Simulation summary

According to r2SCAN ΔSCF on r2SCAN+rVV10 geometries, a C atom (bonded to 3 H and C) of intact adsorbed HNEtMe on clean (010) face of orthorhombic NiSi (Pnma, shortest axis b) (adsorption density 0.89 nm⁻²) (remark: not checked against measurements; the thin slab distorts; the surface is metastable, as it has a lower form) has an initial-state part of the C 1s shift (relative to C bonded to 3 H and C in gaseous HNEtMe, after adding the adsorbate-free surface's work function) of 1.70 eV.
At the transition-state theory on ωB97M-V//PBE0-D3(BJ) level, the gas-phase reaction La(NHMe)3 → LaH(NHMe)2 + HN=CH2 (remark: not checked against measurements; the saddle lies below the separated products) shows a log10 of the high-pressure-limit rate constant in s⁻¹ at 200 °C of -3.5, a log10 of the high-pressure-limit rate constant in s⁻¹ at 300 °C of 0.4 and a log10 of the high-pressure-limit rate constant in s⁻¹ at 400 °C of 3.1.
At the r2SCAN level, an O atom (bonded to 1 In and 4 Zn; to 4 Zn without the defect; 2.51 Å from the defect) at interstitial H (charge -1; as H on metal; nearest metals Zn at 1.6 Å, Zn at 1.9 Å, Zn at 2.4 Å, Zn at 2.4 Å and Zn at 2.9 Å) in indium zinc oxide (amorphous, 1 In per 5 Zn) (remark: such values missed their lab check; a learned potential made the glass; usually not the lowest form at this charge) shows a NQCC C_Q for ¹⁷O of 0.75 MHz and an EFG asymmetry parameter η of 0.69.
According to ωB97M-V//ωB97X-D3(BJ), the PHI + H⁻ channel of DEA to gaseous PH2I (remark: not checked against measurements) has a 0 K thermochemical limit for the reaction of 2.52 eV.